Simulation summary

formula & symmetry & system & measured & method & remark & calculated band gap [eV] \\
\hline
Ti6CBi2 & I4/mmm & (101) surface, 14.5 Å film & - & HSE06 hybrid DFT & - & 0.0 \\
ZrCoPt$_2$ & - & (100)-oriented film, about 8 Å thick ({110} on the underlying tetragonal axes) & - & r2SCAN meta-GGA & - & 0.0 \\
Ni$_{10}$Au$_2$InCo$_3$ & Pmmm & - & - & HSE06 hybrid DFT & - & 0.0 \\
KAuSe & Cmcm & (100) facet, 9.7 Å film & - & HSE12s & - & 2.6 \\
BaHOBr & Pnma & (010) facet, 10.8 Å film & - & r2SCAN meta-GGA & - & 4.9 \\
BaZnO2 & Pnma & (100) surface, 11.9 Å film & - & HISS+SOC & - & 2.8 \\
Sc$_4$IrCoNi$_2$ & R-3m & (11-20) facet, 6.6 Å film & - & r2SCAN+rVV10 & - & 0.0 \\
MgCdZn$_4$O$_6$ & - & (100)-oriented film, about 13 Å thick ({001} on the underlying tetragonal axes), with Cu for the outermost Zn & - & r2SCAN meta-GGA & - & 0.0 \\
AgHg2GaS4 & I-42m & - & - & HSE06 hybrid DFT & - & 1.2 \\
CdTe & Pnma & - & CdTe (F-43m): band gap = 1.45 eV (bulk) & DFT (PBEsol) & - & 0.4 \\
Sc$_4$CN & C2/m & (010) facet, 9.7 Å film & - & HSE06 hybrid DFT & - & 0.0 \\
ScMnGe & P4/nmm & (001) surface, 20.2 Å film & - & DFT (PBEsol) & - & 0.0 \\
TiTaPtAl$_3$ & Amm2 & (110) facet, 8.2 Å film & - & TASK & - & 0.0 \\
half-Heusler MnRhSb & - & (110) facet, 6.4 Å film & - & vdW-DF2 & - & 0.0 \\
CaHgBr$_2$ & R-3m & (11-20) facet, 10.4 Å film & - & HSE06 hybrid DFT & - & 3.6 \\
Tl2MnSnCl6 & R-3 & (11-20) surface, 7.4 Å film & - & DFT (PBEsol) & not the ground state & 2.3 \\